Calculated properties

1. 4H-SiC, complex formed by a F atom occupying a C lattice site and a missing C atom (F_C–V_C), 4H polytype, charge +3, on the C site with 4 Si at 1.89 Å and the C site with 4 Si at 1.88 to 1.90 Å, atom: Si with 2 C at 1.93 to 1.94 Å and 1 Si at 2.36 Å, 1.4 Å from the defect: r²SCAN ΔSCF (remark: such values missed their lab check; the frozen core may make Si's shifts 10 to 20% too large) core-level Si 2p binding-energy shift (relative to the same site in the perfect crystal) 0.57 eV, core-level Si 2p binding-energy shift (relative to the mean over Si's sites in the perfect crystal) 0.59 eV, initial-state part of the Si 2p shift (relative to the same site in the perfect crystal) 1.23 eV, final-state (screening) part of the Si 2p shift (relative to the same site in the perfect crystal) -0.66 eV
2. α-cristobalite SiO2(101) surface with 4.9 single silanol groups per nm², N atom (bonded to 2 C and Ga) of intact adsorbed Ga(NMe2)3, adsorbed at an areal density of 0.61/nm²: r²SCAN+rVV10 (remark: at best metastable, as a reacted form is lower) shortest bond length N-C 1.45 Å, longest bond length N-C 1.46 Å, bond length N-Ga 1.88 Å, height above the adsorbate-free surface's top heavy atom 2.7 Å
3. cluster of 4 Bi atoms on a WSe2 monolayer, most stable of the structures adsorbed flat: r²SCAN+rVV10 shortest Bi-Bi distance within the cluster 2.94 Å, shortest distance to a surface Se atom 3.74 Å, net Bader charge on the cluster 0.16 e, net Hirshfeld spin moment on the cluster 0.0 μB, adhesion energy against the free cluster frozen in this shape (positive if bound) 0.82 eV
4. H-Si(100) (2×1, singly terminated dimer atoms) relative to a-SiO2 at a surface OH coverage of 4.1 nm⁻², initial uptake of RuO4 with no inhibitor, 10 Pa precursor partial pressure: transition-state theory on HSE06-D3(BJ)//r²SCAN+rVV10 (no better than guessing on published processes) (remark: r2SCAN+rVV10 missed its lab check on sticking probabilities; first steps on ideal surfaces, not a film's selectivity; one patch of a glass that a learned potential made; the limits are for a further step that takes 1 s or no time; the slab has a lower form; this approach missed its lab check on selectivity; uptake on H-terminated Si may be too high) lower limit of log10 of the uptake rate on H-terminated Si over that on SiO2 (150 °C) 13.4, lower limit of log10 of the uptake rate on H-terminated Si over that on SiO2 (250 °C) 11.6, lower limit of log10 of the uptake rate on H-terminated Si over that on SiO2 (350 °C) 10.4, upper limit of log10 of the uptake rate on H-terminated Si over that on SiO2 (150 °C) 25.0, upper limit of log10 of the uptake rate on H-terminated Si over that on SiO2 (250 °C) 23.3, upper limit of log10 of the uptake rate on H-terminated Si over that on SiO2 (350 °C) 22.2
5. amorphous InZnO_x (In/Zn = 2/1), In atom (neighbours O at 2.13, 2.17, 2.17, 2.21, 2.21 and 2.24 Å; nearest metal Zn at 3.13 Å; 4.57 Å from the defect) at interstitial H (charge 0; as H on metal; nearest metals Zn at 1.7 Å, In at 2.3 Å, Zn at 2.4 Å, Zn at 2.6 Å and In at 3.2 Å): LAK on r²SCAN geometries (remark: a learned potential made the glass; the structure isn't a minimum in HSE06; this form is never the stable one in HSE06) net s spin on the atom (in its PAW sphere) -0.001 electrons, net p spin on the atom (in its PAW sphere) 0.002 electrons, net d spin on the atom (in its PAW sphere) 0.003 electrons
6. amorphous indium gallium zinc oxide with an atomic ratio of In:Ga:Zn = 1:4:1, hydroxyl's O at interstitial H (charge +1): r²SCAN ΔSCF (remark: a learned potential made the glass; without the cell's charged background, about 0.2 eV higher per unit of positive charge; some sites include a lasting rearrangement of the glass) core-level O 1s binding-energy shift (relative to its element's mean in the defect-free film, mean over 8 sites) 1.31 eV, core-level O 1s binding-energy shift (relative to its element's mean in the defect-free film, lowest of 8 sites) 0.59 eV, core-level O 1s binding-energy shift (relative to its element's mean in the defect-free film, highest of 8 sites) 1.79 eV
7. freestanding (011)-oriented ZrO2 thin film 4 cation layers thick, cut from the ferroelectric orthorhombic Pca2_1 phase, polarization along c, 1 F⁻ adsorbed on the positive surface and 1 O replaced by F on the negative surface per 38 Å² cell: LDA on r²SCAN+rVV10 geometries (remark: not checked against measurements; rough, as the bare film leaves this phase) energy change from the bare film (per pair of charges put on the faces, taking up HF and giving off H2O, negative if favorable) -1.702 eV
8. polar orthorhombic (Pca21) HfO2 with Al on 6.25% of the cation sites, Ti on 3.12% of the cation sites and compensating vacancies on 1.56% of the O sites, stress-free, one quasi-random Hf29Al2TiO63 cell, uniform polarization reversal through the tetragonal structure: LDA (remark: the same calculation in r2SCAN+rVV10 missed its lab check; the tetragonal structure is distorted; real films switch at far lower fields) intrinsic coercive field from the path's steepest slope (forward) 9.0 MV/cm, intrinsic coercive field from the path's steepest slope (backward) 11.6 MV/cm
9. SiH3CH3 adsorbed on the Si-terminated C54 TiSi2(111) surface: r²SCAN+rVV10//rev-vdW-DF2 (remark: the same calculation in rev-vdW-DF2 missed its lab check) adsorption energy (negative if bound) -0.45 eV, formation energy (against CH4(g), SiH4(g) and H2(g)) -0.19 eV
10. SiF-covered Ir(211), in-plane cell area 1.09 nm²: rev-vdW-DF2 (remark: at best metastable in rev-vdW-DF2; a forced packing, past saturation) mean formation energy per adsorbate (12.8 per nm², against HF(g), SiH4(g) and H2(g)) -2.57 eV
11. gas-phase reaction GeH3F → GeH2 + HF: PBE0-D3(BJ) (remark: not checked against measurements) reaction enthalpy at 298 K 202.1 kJ/mol, reaction entropy at 298 K and 1 bar 142 J/(mol K)
12. amorphous indium gallium zinc oxide with an atomic ratio of In:Ga:Zn = 2:1:2, O atom (bonded to 1 In, 1 Ga and 1 Zn; 3.27 Å from the defect) at an O vacancy (charge +2; the missing O was bonded to 2 Ga and 1 Zn; nearest metals Zn at 2.1 Å, Ga at 2.3 Å, Ga at 2.8 Å, Zn at 3.1 Å and In at 3.1 Å): LAK on r²SCAN geometries (remark: such values missed their lab check; a learned potential made the glass) quadrupole coupling C_Q of ¹⁷O 3.67 MHz
13. clean Cu(111), (cyclopentadienyl)tris(dimethylamido)hafnium adsorbed on a full inhibitor layer of 1-hexyne (bound by BuCCH → C6H9* + ½ H2; 6.1 per nm²), less one molecule per cell,, A = 1.48 nm², P = 10 Pa: transition-state theory on optB88-vdW//r²SCAN+rVV10 (remark: not checked against measurements; with estimated vibrations) log10 of the equilibrium fractional coverage by the intact molecule, ignoring reactions (250 °C) -7.0
14. one N atom replacing one O atom in amorphous In-Ga-Zn oxide (In:Ga:Zn atomic ratio 1:2:1), O position with first-shell Ga at 1.85, 1.86 Å and In at 2.22 Å in the undefected host, EF at the CB minimum, (1/2)N2 and (1/2)O2 as energy references: DD-PBE0 (remark: a learned potential made the glass; not checked against measurements, and a related check on crystals missed; one site in one model; includes a lasting rearrangement of the glass) formation energy (charge +1) 6.19 eV, formation energy (charge -1) 3.31 eV
15. dissociative attachment process e + VOCl → O⁻ + VCl in the gas phase: CCSD(T)//ωB97X-D3(BJ) (remark: not checked against measurements; some of this molecule's thresholds have a large triples correction) thermochemical threshold energy at 0 K 5.41 eV
16. wurtzite GaN with Zn on 12.5% of the cation sites and W on 4.17% of the cation sites, stress-free, one quasi-random Ga40Zn6W2N48 cell: HSE06 (remark: not checked against measurements) longitudinal sound speed along c at open circuit 7.43 km/s
17. reduced-density amorphous InGaZnO4 (ρ = 4.75 g cm⁻³), Zn atom (bonded to 4 O; 2.27 Å from the defect) at interstitial H (charge -1; as a hydroxyl; nearest metals Zn at 2.3 Å, Ga at 2.3 Å, In at 2.6 Å, In at 2.8 Å and In at 2.8 Å): r2SCAN (remark: not checked against measurements; a learned potential made the glass; it may ionize in a larger cell; metals trap two of the electrons, and in HSE06 such forms are almost never as stable as charge +1; includes a lasting rearrangement of the glass; without the cell's charged background, about 0.2 eV higher per unit of positive charge; with the core hole its sign may differ) initial-state Zn 1s binding-energy shift (relative to its element's mean in the defect-free film) -0.50 eV, initial-state Zn 1s binding-energy shift (relative to the same atom without the defect) -0.72 eV
18. gas-phase electron-impact dissociative ionization e + W(CO)3(PH3) → W(CO)3⁺ + PH3 + 2e: ωB97M-V//ωB97X-D3(BJ) (remark: not checked against measurements; far from the other functionals) thermochemical threshold energy at 0 K 9.28 eV
19. an isolated pair of neutral V and Pd atoms, lowest electronic state found, head-on collision, by centre-of-mass energy: scalar-relativistic MP2 (remark: not checked against measurements; far from CCSD(T), as second order isn't enough) distance of closest approach (at 3 eV) 1.572 Å, distance of closest approach (at 10 eV) 1.428 Å
20. wurtzite Al0.75Sc0.25N doped with 8.33% Ga on the cation sites, (0001)-oriented film at +3% biaxial strain, single Al32Sc12Ga4N48 special quasirandom structure: r²SCAN+rVV10 density 3.513 g/cm³, effective polar phonon frequency (perpendicular to c) 580 cm-1, effective polar phonon frequency (along c) 460 cm-1
21. Σ59 (7-13)[11-2] symmetric tilt grain boundary in rock-salt HfN: r2SCAN shortest Hf-Hf distance 2.93 Å, shortest Hf-N distance 2.11 Å, shortest N-N distance 2.81 Å
22. isolated neutral S–V diatomic system, lowest-lying state found, measured from the free-atom dissociation limit: scalar-relativistic PBE0 (remark: not checked against measurements) interaction energy (1.1 Å apart) 41.73 eV, interaction energy (1.2 Å apart) 26.32 eV, interaction energy (1.3 Å apart) 15.70 eV, interaction energy (1.4 Å apart) 8.376 eV, interaction energy (1.5 Å apart) 3.381 eV, interaction energy (1.6 Å apart) 0.034 eV
23. bare Mo(110), B atom (in BH2; bonded to 2 H, and to 4 Mo of the surface) of the adsorbed product of the step BH3 → BH2* + H*, coverage 0.89 per nm²: r²SCAN+rVV10 (remark: the product may have lower forms) bond length B-H 1.24 Å, shortest bond length B-Mo (to the surface) 2.14 Å, longest bond length B-Mo (to the surface) 2.67 Å, height above the adsorbate-free surface's top heavy atom 1.5 Å
24. the aqueous reaction HF + SiH(OH)(GeH3)2 → SiF(OH)(GeH3)2 + H2, undissociated molecules at 1 mol/L in pure water, no explicit solvent: DLPNO-CCSD(T)/CBS//B3LYP-D4 plus ωB97M-V/SMD solvation (remark: checked against only a few measurements; the continuum hydrates HF too weakly) Gibbs energy of reaction at 25 °C -106.7 kJ/mol
25. cleavage of the CH3CHFCH2–H bond in gas-phase CH3CHFCH3, parent molecule: 2-fluoropropane: PBE0-D3(BJ)//ωB97X-D3(BJ) (remark: not checked against measurements) bond dissociation energy at 0 K 4.22 eV
26. elementary step CH2CNHC* + * → CH2CNC* + H* on Ni(111): optB88-vdW//rev-vdW-DF2 (remark: not checked against measurements) reaction energy (each species adsorbed separately) -0.06 eV
27. bare monoclinic HfO2(-111), surface Hf atom (bonded to 6 O, and to Cl of the adsorbate; 1.4 Å below the adsorbate-free surface's top heavy atom; one of 3 alike) beside the adsorbed product of the step HfCl4 → HfCl3* + Cl*, coverage 0.76 per nm²: PBEsol ΔSCF on r²SCAN+rVV10 geometries (remark: its lab check passed, but had no case like this; its calibration, in a metal, may not carry over; the product may have lower forms; less sure for a transition metal in a compound) core-level Hf 4f7/2 binding energy (from the vacuum level of the adsorbate-free surface, calibrated to one measured line) 21.31 eV
28. intermediate of the gas-phase silylation Ru(EtCp)2 + SiH4 → Ru(EtCp)(SiH3) + EtCpH, singlet, whose only reacting bonds are the old Ru-C and the new Ru-Si; EtCpH: 1-ethylcyclopentadiene: r²SCAN-D4//ωB97X-D3(BJ) (remark: not checked against measurements) enthalpy at 298 K relative to the separated reactants 83.5 kJ/mol
29. orthorhombic Hf3Ni2Si3 (Cmcm), crystal structure from r²SCAN, cell edges a, b, c in order of increasing length: PBEsol mean Fermi velocity 3.97 ×10⁵ m/s
30. clean Pd(111), reaction SiMe3(NMe2) → SiMe3* + NMe2* (dissociative adsorption), A = 1.05 nm² per surface cell: rev-vdW-DF2//r²SCAN+rVV10 (remark: r2SCAN+rVV10 missed its lab check on barriers; its electronic state is in doubt) activation barrier (from the adsorbed state) 1.14 eV, transition-state energy (relative to the separated reactants) -0.03 eV, reverse barrier 0.62 eV, overall barrier (largest rise from any state to a later one) 1.14 eV
31. an O vacancy in amorphous In-Ga oxide (In:Ga = 2:1), mean over 5 sites with 4 In around the O site, Fermi level at the conduction band minimum, against ½O2: HSE06 (remark: a learned potential made the glass; not checked against measurements; some of its traps are shallow in r2SCAN, and may ionise in a larger cell) formation energy (charge 0) 3.39 eV
32. polar orthorhombic (Pca21) Hf0.5Zr0.5O2 with La on 6.25% of the cation sites and compensating vacancies on 1.56% of the O sites, in-plane lattice fixed to the polar phase's (001) plane at -3% biaxial strain, most stable orientation of this phase, one Hf15Zr15La2O63 special quasirandom structure: HSE06 on r²SCAN+rVV10 geometries (remark: not checked against measurements) calculated band gap (counting any defect levels) 5.13 eV